Calculations on a single interstitial Cu atom in a-La2Si2O7 (charge state -1, averaged over the lowest-energy site in each cell) with DFT-r2SCAN (remark: this method missed its lab check; a learned potential made the glass) yield a distance from Cu to its nearest neighbor of 2.20 Å.
Calculations on the reaction Cu* + WCl6(g) → [1 W in Cu's place, with 5 Cl adsorbed]* + CuCl(g) at a top Cu atom (originally bonded to 1 O) on bare (111) facet of Cu2O (periodic surface cell, 1.24 nm² in area) with RPBE//r2SCAN+rVV10 (remark: not checked against measurements; a state may be metastable; its electronic state is in doubt; the new atom lies far from the old one's site) yield a ΔE_conv of -3.90 eV.
With harmonic transition-state theory on optB88-vdW//rev-vdW-DF2, we obtain for the reaction CH3C(C)CH2* → CH2CC* + CH3* on Mo/N-terminated β-Mo2N(001) (remark: the same calculation in rev-vdW-DF2 missed its lab check on barriers; the program warned about an electronic state) a 300 °C reverse rate constant per site at unit coverages, log10(k/s⁻¹) of 4.2.
Calculations on the reaction Si-H + HF → Si-F + H2 of one molecule with one Si-H bond in Si-rich a-SiN:H with 13 at.% H (Si52N56H16 model) (lowest of all such bonds tested) with PBE0-D3(BJ) on r2SCAN+rVV10 geometries (remark: barely checked against measurements; the glass is a bond-switching model; probably about 0.2 eV too low, to judge by coupled cluster on molecules) yield a relative TS energy ΔETS (w.r.t. the gas-phase reactant and guest-free glass) of 0.66 eV.
With harmonic transition-state theory on rev-vdW-DF2, we obtain for the reaction Rh(acac)3* → Rh(acac)2* + acac* on Si-terminated MnP-type RhSi(011) (axes b < a < c) (acac: acetylacetonate) (remark: this method missed its lab check on barriers; the path may rise further; only an estimate, as no saddle converged) a log10 of the forward rate constant in s⁻¹ at 200 °C of 7.5, a log10 of the forward rate constant in s⁻¹ at 300 °C of 8.7, a log10 of the forward rate constant in s⁻¹ at 400 °C of 9.5, a 300 °C reverse rate constant per site at unit coverages, log10(k/s⁻¹) of -21.3 and a log10 of the reactive sticking probability at 300 °C of 0.0.
With r2SCAN+rVV10, we obtain for a free-standing (011) film of 8 cation layers cut from polar orthorhombic (Pca21) ZrO2 (polar axis c, with 1 × (F⁻ added on the positive face and H⁺ added on the negative face) per 38 Å² cell) (remark: not checked against measurements) an ECoN in cation layer 1 (numbered from the positive face of the polarization) of 5.5, an ECoN in cation layer 2 (numbered from the positive face of the polarization) of 6.5, an ECoN in cation layer 3 (numbered from the positive face of the polarization) of 6.8, an ECoN in cation layer 4 (numbered from the positive face of the polarization) of 6.7, an ECoN in cation layer 5 (numbered from the positive face of the polarization) of 6.7 and an ECoN in cation layer 6 (numbered from the positive face of the polarization) of 6.7.
Calculations on a Ga atom (bonded to 4 O; 3.76 Å from the defect) at an O vacancy (charge +2; the missing O was bonded to 2 In and 1 Ga; nearest metals Ga at 2.0 Å, In at 2.4 Å, Zn at 2.8 Å, Ga at 2.8 Å and In at 2.8 Å) in InGaZnO4 in a low-density amorphous state at 4.75 g/cm³ with HSE06 on r2SCAN geometries (remark: such values missed their lab check; a learned potential made the glass; includes a lasting rearrangement of the glass) yield a ⁷¹Ga NMR quadrupolar coupling parameter C_Q of 20.5 MHz.
Calculations on the gas-phase reaction CoCp(CO) + HOSiH2OSiH2OH → CoH(OSiH2OSiH2OH)Cp(CO) (second reactant: a molecular model of a pair of neighbouring silanols; surface modeled: silica) with transition-state theory with Eckart tunneling on ωB97M-V//ωB97X-D3(BJ) (remark: not checked against measurements; a proton relay through the neighboring OH wasn't searched, and can be far lower; needs a change of spin, so may be far slower) yield a common logarithm of the limiting high-pressure reaction probability per collision via the singlet route at 100 °C of -19.1, a common logarithm of the limiting high-pressure reaction probability per collision via the singlet route at 200 °C of -16.8, a common logarithm of the limiting high-pressure reaction probability per collision via the singlet route at 300 °C of -15.3 and a common logarithm of the limiting high-pressure reaction probability per collision via the singlet route at 400 °C of -14.2.